First-principles data

crystal	symmetry	case	method	remark	magnetic moment per atom [Bohr magnetons per atom]	observed
Cu3 W1	Pm-3m	-	N12	-	0.00	-
C5 Cr1 Si3 Ti1	P3m1	-1% biaxial strain in the (0001) plane	r²SCAN+SOC	-	0.20	-
MnPd2	Immm	-	AM05	not the ground state	1.50	-
full-Heusler CrCo2Al	-	+2% biaxial strain in the (001) plane, other dimensions held	DFT-r2SCAN	-	0.75	unstrained CrCo2Al (Fm-3m): saturation moment per atom 0.388 μB (ground state)